Q: What does r2SCAN give for B-segregated Ru(0001)/wz-AlN(000-1) coincidence interface, N-terminated (0.76 nm² of interface per solute atom, surface cell ratio 4:3, relative rotation 30°, residual AlN strain 0.5% / 0.5%) (remark: not checked against measurements; an idealized interface, with no sites tried inside the AlN)?
A: The segregation energy from an interstitial site in bulk Ru (negative if bound) (most stable site) is -0.84 eV.